{"compound": "hexagonal Y5Sn3", "space_group": "P63/mcm", "method": "BEEF-vdW", "total magnetic moment per atom [μB per atom]": 0.0}
{"compound": "rock salt TmTe", "system": "valence configuration includes 4f", "method": "RPBE", "TO phonon frequency at Γ [cm⁻¹]": 108, "experiment": "zone-centre TO phonon = 115 cm⁻¹ (IR reflectivity)"}